Calculated properties

| Compound | Space group | Theory | States at the Fermi level [per eV per atom] |
|---|---|---|---|
| FrFe2Cl8 | C2/m, no. 12 | r2SCAN+U+rVV10 | 0.15 |
| La2Ag6In | P-3m1, no. 164 | r2SCAN | 0.50 |
| Tl3CoCl6 | Cmc21, no. 36 | r2SCAN+U+rVV10 | 0.46 |
| Sc2Ni2Si | Immm | r2SCAN | 0.74 |
| CaMg2Ge | P4/nmm | r2SCAN | 0.14 |
| Zr2Ti3Nb2 | C2/m, no. 12 | r2SCAN | 1.19 |
| TaNbRu | P3m1, no. 156 | r2SCAN | 0.36 |
| Y6IrSe3S2 | C2/m, no. 12 | r2SCAN | 0.40 |
| ZrRhIr | P63/mmc, no. 194 | r2SCAN | 0.63 |
| Mg8Au2Ga | Immm | r2SCAN | 0.28 |
| Pu2Ir3Al | R-3m | r2SCAN | 0.92 |
| Tm2Ni2Al | Immm, no. 71 | r2SCAN | 0.54 |